(010) Mn4Al5 surface (C2/m); DFT (r2SCAN); work function Φ: 4.47 eV
CaMoO3 (Pnma); r2SCAN+U+rVV10; largest local moment: 1.01 μ_B; volume magnetization μ0M: 0.00 T; lowest energy among non-FM spin configurations, referenced to FM: -65 meV per magnetic atom
beta-SrCN2 (R-3m); hybrid DFT (HSE06); calculated min. direct gap: 5.36 eV
(201) LiVMoO6 surface (Cm); DFT (r2SCAN); surface energy: 0.32 J/m^2
Mg3Rh3Bi (R-3m); DFT (r2SCAN); compression modulus: 112 GPa
TiPd2Al3 (P-3m1); DFT (r2SCAN); cell volume per atom: 15.0 Å^3/atom
CuCrO2 (P63/mmc); r2SCAN+U+rVV10; compression modulus: 174 GPa [expt.: CuCrO2 (delafossite, rhombohedral, R-3m): bulk modulus 156 GPa (powder, high-pressure XRD)]
(20-21) MnFe4Ga surface (P-3m1); DFT (r2SCAN); surface energy: 2.22 J/m^2
Fe4Ni (I4/m); DFT (r2SCAN); compression modulus: 185 GPa [expt.: Fe0.8Ni0.2 (alloy, ε (hcp), P63/mmc): bulk modulus 171.8 GPa (high-pressure phase, extrapolated to zero pressure, diamond-anvil XRD)]
Ag3PTe4 (Pmn21); G₀W₀@r2SCAN; offset of the lowest direct bandgap above the fundamental bandgap in one-shot GW before excitonic corrections: 0.00 eV
ZnTi5N6 (C2/m); PBEsol+DMFT at 600 K with a fixed double counting, paramagnetic; band gap of the paramagnetic state from DMFT: 0.0 eV; correlation-induced mass enhancement calculated with DMFT: 1.18; γ per formula unit (DMFT): 12.8 mJ/(mol K²); maximum root-mean-square z component of the instantaneous local moment in DMFT: 1.43 μ_B; DMFT long-time local moment along one axis in the paramagnetic state, maximum over sites: 0.09 μ_B
HfZn3Ga3 (P4/mmm); DFT (r2SCAN); volumetric mass density: 8.32 g/cm^3; energy relative to competing phases: 96 meV/atom; cohesion energy: 2.90 eV/atom; total DOS at the Fermi energy: 0.29 per eV per atom